Computed values

With r2SCAN, we obtain for Sn4ZnBa (#63) an intensity reflection coefficient at 450 nm of 57 %, an intensity reflection coefficient at 550 nm of 60 %, an intensity reflection coefficient at 633 nm of 63 % and an intensity reflection coefficient at 650 nm of 63 %.